wurtzite GaN, Cd–S complex (Cd_{Ga}–S_{N}), charge 0, atom: Ga with 3 N at 1.91 to 1.92 Å and 1 S at 2.22 Å, 2.2 Å from the defect by DFT (r2SCAN) => net Bader charge on Ga in the ground state 1.55 e, Δq_Bader(Ga) relative to the pristine bulk -0.06 e
m-HfO₂, Mg–vacancy complex (Mg_{Hf}–V_{O}), O site, CN = 3 (Hf), d_avg = 2.08 Å, M = 0 μB (q = +2), 1 μB (q = +1) by DFT (r2SCAN) (remark: one charge is never the lowest (negative U); the host also self-traps holes; such energies were too low in their lab check) => E_opt (vertical), hole photoionization to the valence band from charge +2 3.97 eV
Ru (P6₃/mmc), random substitution of ruthenium by tin, 6.2 for every 100 atomic sites of the perfect crystal by LDA on PBEsol geometries => DOS at E_F 0.82 states/(eV atom)
ZrSi₂ (Cmcm), C49 (axes c < a < b), (010)-plane shear along [100], relaxed shear with all other stresses zero by DFT-PBEsol (remark: the same calculation in r2SCAN missed its lab check) => theoretical shear strength at the first true-stress peak 15.8 GPa
amorphous oxide of In and Ga in the atomic ratio 1:5, O atom (bonded to 1 In and 1 Ga; 2.79 Å from the defect) at an O vacancy holding one H (charge +1; as H on metal; the missing O was bonded to 4 Ga; nearest metals Ga at 1.9 Å, Ga at 2.2 Å, Ga at 2.3 Å, Ga at 2.5 Å and Ga at 3.3 Å) by DFT (r2SCAN) (remark: such values missed their lab check; a learned potential made the glass) => nuclear quadrupole coupling constant C_Q of ¹⁷O 5.32 MHz, EFG tensor asymmetry 0.56
Ge(100)-(2×1), with one H on each dimer atom, after adsorbing 12.5 O per nm², 1.28 nm² cell by r²SCAN+rVV10 (remark: a rebuilt layer, which a real surface needn't reach) => broken backbonds per supercell 12
beta-SiC, B–N complex (B_{C}–N_{C}), 3C polytype, charge +1, spin 1/2, about Cs symmetry, nucleus: Si with 2 C at 1.87 Å, 1 B at 1.91 Å and 1 N at 1.92 Å, 1.91 Å from the atom with the most spin by DD-PBE0 on HSE06 geometries => N↑ − N↓ in the atom's Voronoi cell 0.002 electrons
tetragonal (P42/nmc) HfO₂ co-doped with 3.12 at.% Y and 3.12 at.% V (cation basis), zero stress, one Hf₃₀YVO₆₄ special quasirandom structure (SQS) by HSE06 on r²SCAN+rVV10 geometries (remark: not checked against measurements; the tetragonal cell is distorted, and is tetragonal only on average) => highest occupied energy level vs. that of the polar Pca2_1 polymorph, aligned on the anions -0.13 eV, conduction-band-minimum shift from the polar Pca21 phase's value, anion-aligned 0.71 eV
O interstitial near the amorphous Al₂O₃/bixbyite In₂O₃(001) interface, 0.0 Å into the amorphous Al2O3 from interface 2, bonded to 1 Al + 1 In + 1 O at charge +2, bonded to 4 In at charge -2 by TASK (remark: one site in one model; a metastable level in HSE06; the defect moves or rebonds away from this site; its depth differs with its charge; the same calculation in HSE06 missed its lab check) => E_V-referenced ε(0/-1) of bixbyite In₂O₃ 1.97 eV, E_V-referenced ε(-1/-2) of bixbyite In₂O₃ 1.70 eV
ZnF₂(110) slab, ligand transfer F* + AlCl2(CH3) → Cl* + AlFCl(CH3), which hands Cl to a top Zn atom (originally bonded to 5 F), periodic surface cell, 1.65 nm² in area by r²SCAN+rVV10 (remark: not checked against measurements) => ΔE of the deepest bound state found vs. the separated reactants -3.39 eV, E(separated products) − E(most strongly bound state found) 2.89 eV
transfer of C₂H₅ from the Zn(Me-amd)(C₂H₅) adsorbate onto the Ni(111) surface, leaving Zn(Me-amd)*, Me-amd: N,N'-dimethylacetamidinate by RPBE//rev-vdW-DF2 (remark: only an estimate, as no saddle converged) => energy barrier for the surface reaction from the adsorbed initial state 0.48 eV, E_a,app (from the gas-phase reactant) 0.36 eV
amorphous Ga-Zn oxide (Ga:Zn = 5:1), Ga atom (bonded to 5 O; 2.43 Å from the defect) at interstitial H (charge +1; as a hydroxyl; nearest metals Ga at 2.4 Å, Ga at 2.4 Å, Ga at 2.4 Å, Ga at 2.5 Å and Ga at 2.9 Å) by DFT (r2SCAN) (remark: such values missed their lab check; a learned potential made the glass) => ⁷¹Ga quadrupole coupling constant (C_Q) 16.8 MHz, EFG tensor asymmetry 0.70
wurtzite AlN, C–Ca complex (C_{N}–Ca_{Al}), charge +1, spin 1/2, about Cs symmetry, nucleus: Al with 3 N at 1.87 Å and 1 C at 1.97 Å, 3.3 Å from the atom with the most spin by hybrid DFT (HSE06) (remark: this charge is never the stable one; the isotropic part lacks core polarization) => principal ²⁷Al hyperfine coupling of smallest magnitude 3.29 MHz, principal ²⁷Al hyperfine coupling of second-largest magnitude 6.17 MHz, largest-magnitude principal value of the ²⁷Al hyperfine tensor 8.22 MHz
O dangling bond (backed by one Si) near the interface of SiO₂ on pseudomorphically strained Si₀.₅Ge₀.₅(001) lattice-matched to Si, 5.3 Å into the amorphous SiO2 from interface 1, total charge 0, reaction: O-H → bare O + H on a nearby anion by HSE06 + transition-state theory with a kT/h prefactor (remark: one path at one site in one model; not checked against measurements) => common logarithm of the forward rate coefficient in s⁻¹, with zero-point correction, at 125 °C -22.9, common logarithm of the forward rate coefficient in s⁻¹, with zero-point correction, at 400 °C -8.1, log10 of the reverse-reaction rate per second with zero-point vibrational energy correction, 125 °C 8.5, log10 of the reverse-reaction rate per second with zero-point vibrational energy correction, 400 °C 10.5
reaction Si2H6* → 2 SiH3* on Si-terminated tetragonal WSi2(112) precovered with 14.5 Si per nm², slab area 1.24 × 10⁻¹⁴ cm² per cell by harmonic transition-state theory on r²SCAN+rVV10//rev-vdW-DF2 (remark: the same calculation in rev-vdW-DF2 missed its lab check on clean surfaces' barriers; the surface itself rearranges; the layer rearranges into a lower form than its reference; the search may have missed a lower arrangement of the layer) => log10 of the reverse rate constant in s⁻¹ at 300 °C, per site at unit coverages -12.1
In-Ga-Zn oxide (amorphous, 3:2:1 metal atomic ratio), hydroxyl's O at interstitial H (charge +1) by LAK ΔSCF on r²SCAN geometries (remark: a learned potential made the glass; some sites include a lasting rearrangement of the glass) => intersite spread in the chemical shift of the O 1s photoelectron binding energy (1σ, 32 sites) 0.37 eV
Si₂CN₄ (Aea2), Cr in an interstitial position (Crᵢ) by DFT (r2SCAN) => Cr–N nearest-neighbour bond length for charge +3 2.05 Å, Cr–N nearest-neighbour bond length for charge +2 2.11 Å, Cr–N nearest-neighbour bond length for charge 0 2.00 Å, Cr–C nearest-neighbour bond length for charge -1 2.02 Å, Cr–C nearest-neighbour bond length for charge -2 1.95 Å, Cr–C nearest-neighbour bond length for charge -3 2.02 Å
ordered Ga₀.₂₅Al₀.₇₅P (P4̄3m), vanadium replacing Al, alloy with an ordered atomic arrangement by DFT (r2SCAN) => number of unpaired electrons in the +1 charge state 1, number of unpaired electrons in the 0 charge state 2, number of unpaired electrons in the -1 charge state 3, V local moment for q = +1 (PAW sphere) 1.14 Bohr magnetons, V local moment for q = 0 (PAW sphere) 1.87 Bohr magnetons, V local moment for q = -1 (PAW sphere) 2.31 Bohr magnetons
SiH3Cl adsorbed on Si-terminated CoSi2(111) precovered with 2.7 Me-amd per nm², 1.49 nm² cell, Me-amd: N,N'-dimethylacetamidinate by rev-vdW-DF2 (remark: the layer has a lower arrangement that the search missed) => Si–H bond length in the adsorbate 1.48 Å, Si–Cl bond length in the adsorbate 2.14 Å
ordered Mg₀.₁₂₅Zn₀.₈₇₅Se (F4̄3m), Na replacing Zn (Na_{Zn}), site 24g of an ordered alloy, 4 Se neighbours, ⟨d⟩ = 2.46 Å by hybrid DFT (HSE06) => Na–Se nearest-neighbour bond length for charge -1 2.65 Å, off-centre displacement of the Na atom at charge -1 0.03 Å
reaction Hf(CH3O)(MeCp)2(NH)* → Hf(CH3OH)(MeCp)2N* on Hf/N-terminated HfN(100) by RPBE//rev-vdW-DF2 => energy barrier for the surface reaction from the adsorbed initial state 1.78 eV
wurtzite ZnO, Cu–Si complex (Cu_{Zn}–Si_{Zn}), charge +2, spin 1/2, about C1 symmetry, nucleus: O with 1 Cu at 1.88 Å and 3 Zn at 1.98 to 2.00 Å, 1.88 Å from the atom with the most spin by DD-PBE0 on HSE06 geometries => ¹⁷O Fermi contact term -12.5 MHz, anisotropic ¹⁷O hyperfine coupling constant b (A∥ = a + 2b) -11.5 MHz, ¹⁷O quadrupolar coupling constant C_Q -1.10 MHz, N↑ − N↓ in the atom's Voronoi cell 0.062 electrons
diamond cubic Si (Fd3̄m), C–Pt complex (C_{Si}–Pt_{Si}), lowest-energy configuration for each charge state by hybrid DFT (HSE06) => P_min (q = 0), lowest principal value of the elastic dipole tensor P_ij (P > 0 for expansion) -23.6 eV, middle principal value of the elastic dipole tensor P_ij at q = 0 (positive = expands the crystal) -23.6 eV, largest principal value of the elastic dipole tensor in charge state 0 (positive for lattice expansion) -4.7 eV
HfZrO4 (Pc), La on Zr's site next to Sc on Hf's site, polar orthorhombic phase, Hf and Zr in alternate (001) planes, charge -1, spin 1/2, about C1 symmetry, nucleus: O with 2 Zr at 2.04 to 2.17 Å and 1 Hf at 2.14 Å, 4.64 Å from the atom with the most spin by hybrid DFT (HSE06) (remark: this charge is never the stable one) => ¹⁷O A-tensor eigenvalue of smallest magnitude 0.37 MHz, principal component of A(¹⁷O) with the second-largest magnitude 0.51 MHz, principal component of A(¹⁷O) with the largest absolute value -7.97 MHz, core-polarization contribution to the ¹⁷O isotropic hyperfine coupling constant 2.25 MHz
ZnTe (F-43m), O on Te's site, neutral, O relaxed off the site by hybrid DFT (HSE06) => length of each of the 3 shortest O–Zn contacts, counting neighbors of O and of its unrelaxed position 1.96 Å, O–Zn bond-stretching force constant k (3 closest Zn among the neighbours of O and of its original site) 6.2 eV/Å², O–Zn distance (4th nearest Zn among the neighbors of O and of its original site) 3.79 Å, k_stretch(O–Zn) for the 4th closest Zn to O among those adjacent to it or to its initial site -0.4 eV/Å²
zinc blende GaP, Hf–vacancy pair moving on the Ga sublattice, path: the lowest for long-range travel, charge -2 by DFT (r2SCAN) (remark: a rival form or path lies close; not checked against measurements) => diffusion barrier at -1.5% volume change under isotropic (hydrostatic) strain 2.174 eV, diffusion barrier at +1.5% volume change under isotropic (hydrostatic) strain 2.071 eV, lowest migration barrier over all orientations under -2% biaxial strain in the (001) plane 2.184 eV, lowest migration barrier over all orientations under +2% biaxial strain in the (001) plane 1.975 eV, E_m under [110] uniaxial stress at -1% strain (most favourable orientation) 2.134 eV, E_m under [110] uniaxial stress at +1% strain (most favourable orientation) 2.081 eV
intermediate in the aqueous cleavage of the Si-Si bond of Si(OH)2-Si on an edge of a ten-atom cage cut from silicon and capped with H, as on a (100) face (a cluster model of silicon) by acid hydrolysis with H3O⁺, 3 further explicit waters, etchant at 1 mol/L, direct path with no adduct; at this point: with the bond broken and a new group on the center by ωB97M-V/SMD//B3LYP-D4 => IAO partial charge of the central Si 1.57 e, IAO atomic charge on the departing Si atom -0.39 e
Ni(CO)₄* → Ni(CO)₃* + CO* on CH₃-precovered (5.3 nm⁻²) Al/Ni-terminated NiAl(110), slab area 0.94 × 10⁻¹⁴ cm² per cell by harmonic transition-state theory on optB88-vdW//rev-vdW-DF2 (remark: the same calculation in rev-vdW-DF2 missed its lab check on clean surfaces' barriers; any barrier to entering the layer is left out; may be too fast, as any rise to the separated fragments isn't counted) => log10 of the reactive sticking probability at 300 °C, assuming no blocking by the layer 0.0
monolayer of MoS2, one impact of a neutral 50 eV Ar atom, incident at 55° from the normal, on a line that passes 1.18 Å from S at the top and 1.53 Å from S at the top, slab at 0 K, at the moment of the greatest force on the projectile by PBEsol on r²SCAN geometries (remark: not checked against measurements; one trajectory, not a mean) => potential energy U, with U = 0 for the slab at rest and the projectile infinitely far away 10.49 eV
2H-MoTe₂, O in an interstitial position (Oᵢ), using elemental reference phases for the atomic chemical potentials by rev-vdW-DF2 with HSE06 band edges (remark: a lower state may be missing; not checked against measurements) => E_form (E_F at midgap) -0.92 eV, stable charge state q at midgap E_F 0.00 e
hydroxylated α-cristobalite SiO₂(101) (single silanols, 4.9 OH/nm²), band of the Mo-O stretch of O bonded to Mo and Si (mixed with the Si-O stretch of O bonded to Mo and Si; one mode per cell) at the reacting site before the step O-MoCl4* + N2H4 → O-MoCl3(NHNH2)* + HCl (earlier: MoCl5 binds at O-H and loses Cl as HCl), computational cell 1.6 nm² in area by rev-vdW-DF2 => mean length of the bonds involved in the stretch 1.803 Å
acidic hydrolysis of Ge(OH)₃-OH at the Ge-O bond by H₃O⁺ in aqueous solution, associative pathway, 3 additional explicit waters, etchant concentration 1 mol/L by ωB97M-V/SMD//B3LYP-D4 (remark: this method missed its lab check; probably too high, as the hydronium must stay beside the bond) => relative electronic energy of the pre-reactive complex (separated reactants set to zero) -39.5 kJ/mol, ΔE_elec of TS1 (Ge–O formation, H transfer) vs. separated reactants -22.8 kJ/mol, electronic energy of the intermediate adduct with respect to the isolated reactants -36.1 kJ/mol, E_elec(TS2, Ge–O breaking and H transfer) − E_elec(separated reactants) -21.6 kJ/mol, electronic energy of the product complex relative to the isolated reactants -39.1 kJ/mol